* In2Ga2BAs5 [R3m], (0001) in-plane biaxial strain of -3%: r²SCAN volume 22.2 Å³ per atom
* SnSb3 [R-3m], +2% [11-20] uniaxial strain: PBEsol volume 28.9 Å³ per atom
* TiMnSe4 [P2/m]: rev-vdW-DF2 volume 20.7 Å³ per atom
* Mg6Ag2Ga [P-3m1]: SOGGA volume 19.1 Å³ per atom
* Ga4Al3N3As4 [Imm2], +1% biaxial strain in the (010) plane: r²SCAN volume 17.2 Å³ per atom
* InGa4PAs4 [R3m], at 2 GPa: PBEsol volume 22.6 Å³ per atom
* HgCd2S2Se [R3m]: HSE06 volume 26.9 Å³ per atom
* YV2Ru3 [P4/mmm], P = 3 GPa: PBEsol volume 14.9 Å³ per atom